Computed values

- h-boron nitride, [11̄00] axis strained uniaxially by +2%: vdW-DF-cx CBM effective mass 0.46 mₑ
- TiSiN₂O (Cc): LDA (remark: doubtful) CBM effective mass 3.61 mₑ